{"compound": "Ba₂PdBi₆", "space_group": "P3̄m1", "method": "r2SCAN+rVV10", "remark": "metallic, and in good metals electrons carry most of the heat", "Pugh ratio (K/G)": 5.78, "longitudinal elastic wave velocity (vl) [km/s]": 2.49, "shear wave velocity [km/s]": 0.93, "average speed of sound [km/s]": 1.06, "θ_Debye [K]": 100, "minimum lattice thermal conductivity κ_min [W/(m·K)]": 0.24}
{"compound": "CaCoIrP₂", "space_group": "I4̄m2", "method": "r2SCAN", "remark": "metallic, and in good metals electrons carry most of the heat", "Pugh ratio (K/G)": 1.51, "longitudinal elastic wave velocity (vl) [km/s]": 5.37, "shear wave velocity [km/s]": 3.19, "average speed of sound [km/s]": 3.53, "θ_Debye [K]": 424, "minimum lattice thermal conductivity κ_min [W/(m·K)]": 1.1}
{"compound": "C4H10N16O8", "space_group": "P-1", "method": "r2SCAN+rVV10", "Pugh ratio (K/G)": 2.62, "longitudinal elastic wave velocity (vl) [km/s]": 4.21, "shear wave velocity [km/s]": 2.11, "average speed of sound [km/s]": 2.37, "θ_Debye [K]": 337, "minimum lattice thermal conductivity κ_min [W/(m·K)]": 1.1}
{"compound": "Zr6CoGa2H10", "space_group": "P-62c", "method": "r2SCAN", "remark": "metallic, and in good metals electrons carry most of the heat", "Pugh ratio (K/G)": 2.08, "longitudinal elastic wave velocity (vl) [km/s]": 5.84, "shear wave velocity [km/s]": 3.16, "average speed of sound [km/s]": 3.52, "θ_Debye [K]": 480, "minimum lattice thermal conductivity κ_min [W/(m·K)]": 1.4}
{"compound": "LiNdGe₂", "space_group": "Pnma", "method": "r2SCAN", "remark": "metallic, and in good metals electrons carry most of the heat", "Pugh ratio (K/G)": 1.36, "longitudinal elastic wave velocity (vl) [km/s]": 4.53, "shear wave velocity [km/s]": 2.76, "average speed of sound [km/s]": 3.05, "θ_Debye [K]": 331, "minimum lattice thermal conductivity κ_min [W/(m·K)]": 0.74}
{"compound": "YBiI₆", "space_group": "C2", "method": "r2SCAN+rVV10", "Pugh ratio (K/G)": 1.71, "longitudinal elastic wave velocity (vl) [km/s]": 2.01, "shear wave velocity [km/s]": 1.15, "average speed of sound [km/s]": 1.28, "θ_Debye [K]": 109, "minimum lattice thermal conductivity κ_min [W/(m·K)]": 0.20}
{"compound": "W₃MnIr₄", "space_group": "I4/mmm", "method": "r2SCAN", "remark": "metallic, and in good metals electrons carry most of the heat", "Pugh ratio (K/G)": 1.82, "longitudinal elastic wave velocity (vl) [km/s]": 5.31, "shear wave velocity [km/s]": 2.99, "average speed of sound [km/s]": 3.33, "θ_Debye [K]": 406, "minimum lattice thermal conductivity κ_min [W/(m·K)]": 1.1}
{"compound": "La3Ag4Si4", "space_group": "Immm", "method": "r2SCAN", "remark": "metallic, and in good metals electrons carry most of the heat", "Pugh ratio (K/G)": 1.89, "longitudinal elastic wave velocity (vl) [km/s]": 4.68, "shear wave velocity [km/s]": 2.60, "average speed of sound [km/s]": 2.90, "θ_Debye [K]": 311, "minimum lattice thermal conductivity κ_min [W/(m·K)]": 0.71}
{"compound": "Ca₂SnO₂S₂", "space_group": "C2/m", "method": "r2SCAN", "Pugh ratio (K/G)": 2.46, "longitudinal elastic wave velocity (vl) [km/s]": 5.13, "shear wave velocity [km/s]": 2.63, "average speed of sound [km/s]": 2.95, "θ_Debye [K]": 334, "minimum lattice thermal conductivity κ_min [W/(m·K)]": 0.84}
{"compound": "Sc₅S₇", "space_group": "C2/m", "method": "r2SCAN", "remark": "metallic, and in good metals electrons carry most of the heat", "Pugh ratio (K/G)": 1.90, "longitudinal elastic wave velocity (vl) [km/s]": 6.89, "shear wave velocity [km/s]": 3.83, "average speed of sound [km/s]": 4.27, "θ_Debye [K]": 474, "minimum lattice thermal conductivity κ_min [W/(m·K)]": 1.1}
{"compound": "YSc₂IrO₈", "space_group": "Cmmm", "method": "r2SCAN", "Pugh ratio (K/G)": 2.53, "longitudinal elastic wave velocity (vl) [km/s]": 6.79, "shear wave velocity [km/s]": 3.46, "average speed of sound [km/s]": 3.87, "θ_Debye [K]": 497, "minimum lattice thermal conductivity κ_min [W/(m·K)]": 1.4}
{"compound": "MnFe₃Ir₁₂", "space_group": "P4/mmm", "method": "r2SCAN", "remark": "metallic, and in good metals electrons carry most of the heat", "Pugh ratio (K/G)": 1.81, "longitudinal elastic wave velocity (vl) [km/s]": 5.24, "shear wave velocity [km/s]": 2.96, "average speed of sound [km/s]": 3.29, "θ_Debye [K]": 408, "minimum lattice thermal conductivity κ_min [W/(m·K)]": 1.1}
{"compound": "SrNi₃(CO₃)₄", "space_group": "R32", "method": "r2SCAN+U", "Pugh ratio (K/G)": 2.98, "longitudinal elastic wave velocity (vl) [km/s]": 6.62, "shear wave velocity [km/s]": 3.18, "average speed of sound [km/s]": 3.58, "θ_Debye [K]": 490, "minimum lattice thermal conductivity κ_min [W/(m·K)]": 1.5}
{"compound": "C4H8B8N2", "space_group": "C2/c", "method": "r2SCAN+rVV10", "Pugh ratio (K/G)": 1.61, "longitudinal elastic wave velocity (vl) [km/s]": 3.72, "shear wave velocity [km/s]": 2.17, "average speed of sound [km/s]": 2.41, "θ_Debye [K]": 333, "minimum lattice thermal conductivity κ_min [W/(m·K)]": 0.97}
{"compound": "NaLa₆OsI₁₂", "space_group": "R3̄", "method": "r2SCAN+rVV10", "Pugh ratio (K/G)": 1.71, "longitudinal elastic wave velocity (vl) [km/s]": 2.44, "shear wave velocity [km/s]": 1.40, "average speed of sound [km/s]": 1.56, "θ_Debye [K]": 134, "minimum lattice thermal conductivity κ_min [W/(m·K)]": 0.24}
{"compound": "La₄YMg₂", "space_group": "R3̄m", "method": "r2SCAN", "remark": "metallic, and in good metals electrons carry most of the heat", "Pugh ratio (K/G)": 2.25, "longitudinal elastic wave velocity (vl) [km/s]": 3.26, "shear wave velocity [km/s]": 1.72, "average speed of sound [km/s]": 1.93, "θ_Debye [K]": 178, "minimum lattice thermal conductivity κ_min [W/(m·K)]": 0.36}
{"compound": "TiV2Cr", "space_group": "Immm", "method": "r2SCAN", "remark": "metallic, and in good metals electrons carry most of the heat", "Pugh ratio (K/G)": 1.93, "longitudinal elastic wave velocity (vl) [km/s]": 5.46, "shear wave velocity [km/s]": 3.02, "average speed of sound [km/s]": 3.37, "θ_Debye [K]": 415, "minimum lattice thermal conductivity κ_min [W/(m·K)]": 1.1}
{"compound": "Mg3(AsO4)2", "space_group": "P21/c", "method": "r2SCAN", "Pugh ratio (K/G)": 1.84, "longitudinal elastic wave velocity (vl) [km/s]": 6.06, "shear wave velocity [km/s]": 3.40, "average speed of sound [km/s]": 3.79, "θ_Debye [K]": 477, "minimum lattice thermal conductivity κ_min [W/(m·K)]": 1.3}
{"compound": "K₂NaMnO₄", "space_group": "Fddd", "method": "r2SCAN+U", "Pugh ratio (K/G)": 1.86, "longitudinal elastic wave velocity (vl) [km/s]": 5.05, "shear wave velocity [km/s]": 2.83, "average speed of sound [km/s]": 3.15, "θ_Debye [K]": 375, "minimum lattice thermal conductivity κ_min [W/(m·K)]": 0.96}
{"compound": "U₄PdGa₁₂", "space_group": "Im3̄m", "method": "r2SCAN", "remark": "metallic, and in good metals electrons carry most of the heat", "Pugh ratio (K/G)": 1.39, "longitudinal elastic wave velocity (vl) [km/s]": 4.36, "shear wave velocity [km/s]": 2.64, "average speed of sound [km/s]": 2.92, "θ_Debye [K]": 327, "minimum lattice thermal conductivity κ_min [W/(m·K)]": 0.76}
{"compound": "BiZrSi₂O₈", "space_group": "I4̄m2", "method": "r2SCAN", "remark": "metallic, and in good metals electrons carry most of the heat", "Pugh ratio (K/G)": 2.27, "longitudinal elastic wave velocity (vl) [km/s]": 7.16, "shear wave velocity [km/s]": 3.77, "average speed of sound [km/s]": 4.21, "θ_Debye [K]": 554, "minimum lattice thermal conductivity κ_min [W/(m·K)]": 1.6}
{"compound": "Mg14HfZr", "space_group": "Pm", "method": "r2SCAN", "remark": "metallic, and in good metals electrons carry most of the heat", "Pugh ratio (K/G)": 1.80, "longitudinal elastic wave velocity (vl) [km/s]": 5.35, "shear wave velocity [km/s]": 3.02, "average speed of sound [km/s]": 3.36, "θ_Debye [K]": 355, "minimum lattice thermal conductivity κ_min [W/(m·K)]": 0.80}
{"compound": "TbWB4", "space_group": "Pbam", "method": "r2SCAN", "Pugh ratio (K/G)": 1.11, "longitudinal elastic wave velocity (vl) [km/s]": 7.11, "shear wave velocity [km/s]": 4.55, "average speed of sound [km/s]": 5.00, "θ_Debye [K]": 676, "minimum lattice thermal conductivity κ_min [W/(m·K)]": 1.9}
{"compound": "La₂Co₂Sn", "space_group": "C2/c", "method": "r2SCAN", "remark": "metallic, and in good metals electrons carry most of the heat", "Pugh ratio (K/G)": 1.95, "longitudinal elastic wave velocity (vl) [km/s]": 3.65, "shear wave velocity [km/s]": 2.02, "average speed of sound [km/s]": 2.25, "θ_Debye [K]": 235, "minimum lattice thermal conductivity κ_min [W/(m·K)]": 0.53}